Simulation summary

Hf4In3C2 [P-6m2] / r2SCAN, at 300 K with vibrations / volume at 300 K with vibrations by r2SCAN 18.77 Å³ per atom